First-principles data

RuSi in Pm-3m, Ag dissolved, chemical potentials bounded by the elemental phases or spontaneous vacancy formation, competing compounds not considered by r²SCAN (remark: this method missed its lab check; may not be converged with the cell's size; this route is in doubt) => equilibrium Ea for Ru-vacancy-assisted diffusion from the ground-state site, Ru-rich 5.74 eV, equilibrium activation energy for diffusion by the Si vacancy mechanism, relative to its most stable site (Ru-rich limit) 2.70 eV, equilibrium activation energy for diffusion by the Ru vacancy mechanism, relative to its most stable site (Si-rich limit) 4.93 eV, equilibrium Ea for Si-vacancy-assisted diffusion from the ground-state site, Si-rich 2.97 eV
RuAl in Pm-3m, Cd dissolved, chemical potentials bounded by the elemental phases or spontaneous vacancy formation, competing compounds not considered by optB86b-vdW on r²SCAN geometries (remark: the same calculation in r2SCAN missed its lab check; this route is in doubt) => equilibrium Ea for Ru-vacancy-assisted diffusion from the ground-state site, Ru-rich 3.81 eV, equilibrium activation energy for diffusion by the Al vacancy mechanism, relative to its most stable site (Ru-rich limit) 5.91 eV, equilibrium activation energy for diffusion by the Ru vacancy mechanism, relative to its most stable site (Al-rich limit) 2.55 eV, equilibrium Ea for Al-vacancy-assisted diffusion from the ground-state site, Al-rich 9.68 eV